Computed values

When Co₃Si in P6₃/mmc, #194 (anion: Si) is calculated with r²SCAN, the hydrolysis reaction energy ΔE for SiH₄ generation is -0.79 eV per H₂O.